First-principles data

According to r2SCAN, La_i in Si (in the most stable geometry along its diffusion pathway) (remark: this method missed its lab check) has an isotropic elastic dipole in charge state +3 with the Fermi level at the VBM (positive for lattice expansion) of 23.6 eV.